Formula & Symmetry & Case & Method & Remark & Result \\
\hline
clean Cu(111) & - & C atom (bonded to 3 H and O; one of 4 alike) of intact adsorbed Ti(OMe)4, adsorbed at a surface density of 1.14 × 10¹⁴ per cm² & PBEsol ΔSCF on r2SCAN+rVV10 geometries & not checked against measurements; the hole is probably overscreened in this small cell; a charge-transfer final state, so the main line may lie higher & core-level C 1s binding-energy shift (relative to C bonded to 3 H and O in gaseous Ti(OMe)4, after adding the adsorbate-free surface's work function) -0.20 eV \\
rutile GeO2 & P42/mnm & Sb on Ge's site next to Si on Ge's site, charge +1, C2v symmetry & r²SCAN & - & average distance between the defect Si atom and 4 neighboring O atoms 1.785 Å; net μ$_{spin}$ 0 μ_B \\
In-Ga-O in the amorphous phase (In:Ga at. ratio 1:5) & - & Ga atom (bonded to 4 O; 3.80 Å from the defect) at an O vacancy (charge +2; the missing O was bonded to 1 In and 2 Ga; nearest metals Ga at 2.1 Å, Ga at 2.3 Å, In at 2.4 Å, Ga at 3.1 Å and Ga at 3.2 Å) & r²SCAN & not checked against measurements; a learned potential made the glass; includes a lasting rearrangement of the glass; without the cell's charged background, about 0.2 eV higher per unit of positive charge; with the core hole its sign may differ & initial-state ΔBE(Ga 1s) vs. the Ga mean in the defect-free film 0.38 eV; ΔE$_{B}$(Ga 1s, initial state) with respect to the same site in the defect-free cell 0.60 eV \\
α-cristobalite SiO$_{2}$(101) surface with 2.4 OSi(CH3)3 and 2.4 OH groups per nm² & - & C atom (in a molecule with no bond to the surface; bonded to 3 H and C; 0.5 Å below the adsorbate-free surface's top heavy atom) of intact adsorbed Hf(MeCp)2Me(OMe), adsorbed at a surface density of 0.61 × 10¹⁴ per cm² & r2SCAN ΔSCF on r2SCAN+rVV10 geometries & its lab check passed, but had no case like this; one of several forms of this termination & BE(C 1s) relative to E$_{vac}$ of the surface prior to adsorption (single-line experimental calibration) 289.10 eV \\
α-Al$_{2}$O$_{3}$ & R$\bar{3}$c, no. 167 & $\mathrm{Ta_{i}}$ center, charge +1, spin 1, about S6 symmetry, nucleus: Al with 6 O at 1.82 to 2.01 Å, 2.87 Å from the atom with the most spin, mean of 6 alike & HSE & the sign means little, as η is near 1 & ²⁷Al quadrupolar coupling constant 3.27 MHz; asymmetry of the EFG tensor 0.96 \\
SiH$_{2}$Cl$_{2}$ + HBr → SiHBrCl$_{2}$ + H$_{2}$ (gas-phase protonolysis) & - & - & PW6B95-D3(BJ)//ωB97X-D3(BJ) & the same calculation in ωB97M-V missed its lab check on activation energies & ΔH‡ (298 K, singlet path, vs. separated reactants) 141.4 kJ mol⁻¹ \\
gaseous MoEtCl4 & - & name: tetrachloro(ethyl)molybdenum & G0W0@ωB97X-D3(BJ)//ωB97X-D3(BJ) & not checked against measurements & ionization energy of occupied level 7, counted from the highest, degenerate levels grouped 12.0 eV; ionization energy of occupied level 8, counted from the highest, degenerate levels grouped 12.2 eV; ionization energy of occupied level 9, counted from the highest, degenerate levels grouped 12.9 eV; ionization energy of occupied level 10, counted from the highest, degenerate levels grouped 13.1 eV; ionization energy of occupied level 11, counted from the highest, degenerate levels grouped 13.4 eV; ionization energy of occupied level 12, counted from the highest, degenerate levels grouped 13.8 eV \\
the gas-phase oxidative addition Rh(CH2CHCH2)(CO) + H2S → RhH(CH2CHCH2)(SH)(CO) & - & - & PBE0-D3(BJ)//ωB97X-D3(BJ) & the same calculation in ωB97M-V missed its lab check on activation energies; part of the path wasn't followed, so the barrier may be higher & ΔH‡ (298 K, singlet, vs. separated reactants) -93.0 kJ mol⁻¹ \\
BAs & F$\bar{4}$3m, no. 216 & N substituting for As at the (111) coherent twin boundary, rotation twin boundary, defect charge 0, with respect to the same defect in the bulk & HSE06 on r2SCAN geometries (VASP) & not checked against measurements & relative energy of the site with local hexagonal stacking 1.1 Å from the fault midplane on the cation-face side 0.088 eV; E$_{site}$ (cubic stacking, 1.7 Å from the fault midplane toward the anion face) 0.007 eV; E$_{site}$ (cubic stacking, 4.5 Å from the fault midplane toward the anion face) 0.003 eV \\
gaseous Ta(CH2SiMe3)Cl4 & - & name: tetrachloro(trimethylsilylmethyl)tantalum & binary-encounter-Bethe (BEB) theory on G0W0 levels//ωB97X-D3(BJ) & not checked against measurements & maximum total electron ionization cross section σ$_{max}$ 34.2 Å²; E(σ$_{max}$) for electron-impact ionization 68 eV \\
amorphous In-Ga-Zn oxide (In:Ga:Zn = 1:2:1) & - & In atom (bonded to 6 O; 3.53 Å from the defect) at interstitial H (charge -1; as a hydroxyl; nearest metals Ga at 2.4 Å, Ga at 2.5 Å, In at 3.1 Å, Ga at 3.3 Å and Ga at 3.3 Å) & r²SCAN & not checked against measurements; a learned potential made the glass; metals trap two of the electrons, and in HSE06 such forms are almost never as stable as charge +1; includes a lasting rearrangement of the glass; without the cell's charged background, about 0.2 eV higher per unit of positive charge; with the core hole its sign may differ & initial-state ΔBE(In 1s) vs. the In mean in the defect-free film 0.41 eV; ΔE$_{B}$(In 1s, initial state) with respect to the same site in the defect-free cell -0.07 eV \\
Bi$_{3}$SbTe$_{6}$ & R$\bar{3}$m, no. 166 & $\mathrm{Pd_{i}}$ center, alloy with ordered site occupancies, growth conditions best suited to forming the defect, μ_Pd − μ_Pd(elemental) = -0.87 eV & r2SCAN+rVV10 with HSE06 band edges & a lower state may be missing; not checked against measurements & E$_{f}$(q = 0, E$_{F}$ = E$_{VBM}$) 1.11 eV; defect formation energy at mid-gap 1.11 eV \\
ScAl$_{3}$ & Pm$\bar{3}$m, no. 221 & L1_2 structure, at 8 GPa hydrostatic pressure, uniaxial tension along [111], other stresses relaxed, stress and strain measured from the pressurized state & r²SCAN & - & lowest vibrational frequency of a small supercell strained 17.5% in tension (rigid translations removed, imaginary shown as negative) 0.64 THz \\
Si(100)-(2×1), with one F on each dimer atom & - & etch step (*Ge)(*Si)(*SiF)SiF + F2(g) → (*Si)(*SiF)SiF2 + *GeF (F2 breaking the Si-Ge back bond; Ge in place of one of the site's Si neighbours), 1.18 nm² cell & HSE06-D3(BJ)//r2SCAN+rVV10 & its k-points omit Γ, so the gap may be too wide & calculated gap between the highest occupied and lowest unoccupied levels of the thin slab before reaction, including surface states 1.88 eV; position of the slab's highest filled level prior to reaction, with the vacuum level set to zero -7.09 eV; position of the slab's lowest empty level prior to reaction, with the vacuum level set to zero -5.20 eV; calculated thin-slab band gap including surface states after the reaction step and removal of any gaseous product 2.08 eV; highest occupied eigenvalue of the reacted slab, referenced to the vacuum level, with no gas-phase products present -7.35 eV; lowest unoccupied energy level of the slab relative to vacuum after the reaction step and removal of any gaseous product -5.26 eV \\
bare (10$\bar{1}$0) facet of hexagonal wurtzite ZnO & - & surface Zn atom (bonded to H and 3 O; 0.3 Å above the adsorbate-free surface's top heavy atom) beside reacted GeH4 (split into GeH3 (on O) and H (on Zn)), adsorbed at a surface density of 0.75 × 10¹⁴ per cm² & PBEsol ΔSCF on r2SCAN+rVV10 geometries & its lab check passed, but had no case like this; its calibration, in a metal, may not carry over; other products may be lower & BE(Zn 2p3/2) relative to E$_{vac}$ of the surface prior to adsorption (single-line experimental calibration) 1026.45 eV \\
gaseous InMe(OEt) & - & name: ethoxo(methyl)indium & binary-encounter-Bethe (BEB) theory on G0W0 levels//ωB97X-D3(BJ) & this method missed its lab check & maximum total electron ionization cross section σ$_{max}$ 16.0 Å² \\
non-polar orthorhombic (Pbcn) Hf0.5Zr0.5O2 with S on 6.25% of the anion sites & - & no applied stress, one SQS realization with cell contents Hf$_{16}$Zr$_{16}$O$_{60}$S$_{4}$ & r2SCAN+rVV10 & not checked against measurements & relative energy with respect to the ferroelectric Pca2_1 phase 35.4 meV per formula unit \\
zinc-blende GaAs & F$\bar{4}$3m, no. 216 & $\mathrm{Bi_{Ga}}$ center, charge 0, atom: Ga with 4 As at 2.42 to 2.46 Å, 4.1 Å from the defect & PBEsol ΔSCF on r2SCAN geometries & such values missed their lab check, which had only other elements; one k-point can split like atoms by about 0.3 eV & Ga 2p core-level binding energy shift from the defect-free crystal 0.00 eV \\
unsupported MgO(100) film (NaCl structure, Fm-3m, 7 cation layers) & - & 3×3 cell with bare faces: 1 Zn substituted for Mg, 79 Å² cell, dopant layer = 2nd cation layer from the surface & r2SCAN on r2SCAN+rVV10 geometries & not checked against measurements & solution energy (taking up wurtzite ZnO and giving off rock-salt MgO) 0.136 eV per Zn; ΔE$_{vac}$(doped) − ΔE$_{vac}$(undoped) with ΔE$_{vac}$ taken as dopant-side face minus far face 0.01 eV \\
wurtzite GaN & P63mc & Li on Ga's site next to interstitial H, charge -1, atom: Ga with 4 N at 1.91 to 1.97 Å and 1 Li at 2.66 Å, 2.7 Å from the defect & PBEsol ΔSCF on r2SCAN geometries & such values missed their lab check, which had only other elements & Ga 2p core-level binding energy shift from the defect-free crystal -0.54 eV \\
unmodified RuAl (110) surface & - & ordered monolayer of the sulfonic acid C18H38O3S (R-SO3H → RSO3* + ½ H2, R = octadecyl), molecular coverage 3.19 nm⁻², 2 per periodic cell & rev-vdW-DF2 & r2SCAN+rVV10's magnetism here may be an artefact & N$_{gauche}$ in the tails 0 per cell; mean number of adsorbate–substrate bonds 2.5 per molecule; average O(molecule)–Al(surface) bond distance 2.00 Å; average O(molecule)–Ru(surface) bond distance 2.22 Å \\
bond-breaking step CH$_{3}$CH(CH$_{3}$)OH* → CH$_{3}$CH(CH$_{3}$)O* + H* on fluorine-precovered rhodium (111), 9.9 F nm⁻² & - & in-plane cell area 1.01 nm² & harmonic transition-state theory on r2SCAN+rVV10//rev-vdW-DF2 & the same calculation in rev-vdW-DF2 missed its lab check on clean surfaces' barriers; the slab's lower magnetic state isn't used; may be too fast, as any rise to the separated fragments isn't counted & log10 of the forward rate coefficient in s⁻¹ at 200 °C -4.4; log10 of the forward rate coefficient in s⁻¹ at 300 °C -1.1; log10 of the forward rate coefficient in s⁻¹ at 400 °C 1.2 \\
4H-SiC & P63mc & Al on Si's site next to F on C's site, 4H polytype, charge +1, spin 1/2, on the hexagonal site of Si and the quasi-cubic site of C, about Cs symmetry, nucleus: Si with 4 C at 1.84 to 1.90 Å, 3.15 Å from the atom with the most spin & HSE & this charge is never the stable one & integrated spin magnetization in the atom's Voronoi volume 0.019 electrons; s-projected spin magnetization within the atom's PAW sphere 0.010 electrons; local p-channel spin population (PAW-sphere projection) 0.003 electrons; d-orbital spin population in the atom's PAW sphere 0.001 electrons \\
reaction Ti(N(CH3)2)3(Cp)* + H* → Ti(N(CH3)2)2(Cp)* + HN(CH3)2* on Si-terminated TiSi(210) (axes b < c < a) & - & - & optB88-vdW//rev-vdW-DF2 & this method puts whole depositions too far uphill & Δ$_{r}$E for separately adsorbed species -1.67 eV \\